Calculations on tetragonal Li2LaCeO2Se2 (space group P4mm, No. 99) with r²SCAN yield a magnetic moment of 0.00 μB per atom.